Simulation summary

Compound & Symmetry & Case & Method & Result \\
\hline
InAl₂N₃ & P3̄m1 & +1% biaxial strain parallel to (0001) & DFT (PBE) & cell length a 3.057 Å; c-axis lattice parameter 7.496 Å; density 5.768 g/cc; ⟨dNN⟩ 2.125 Å; distance from aluminum to the closest atom in its first coordination shell 2.084 Å; maximum first-shell Al–neighbour separation r_max 2.116 Å \\
MoWSTe₂Se & Pmn2₁ & - & PBE+D3(BJ) & cell length a 3.348 Å; lattice parameter b 13.30 Å; c-axis lattice parameter 5.748 Å; density 8.383 g/cc; ⟨dNN⟩ 2.546 Å; distance from molybdenum to the closest atom in its first coordination shell 2.405 Å \\
Rb2VW3O12 & Cm & - & PBE+U & cell length a 12.61 Å; lattice parameter b 7.384 Å; c-axis lattice parameter 7.249 Å; β (conventional cell) 124.4 degrees \\
Zr₂HfBa₃O₉ & Cmmm & +1% biaxial strain parallel to (001) & DFT (PBE) & cell length a 6.034 Å; lattice parameter b 18.10 Å; c-axis lattice parameter 4.202 Å; density 6.634 g/cc; ⟨dNN⟩ 2.289 Å; distance from oxygen to the closest atom in its first coordination shell 2.101 Å \\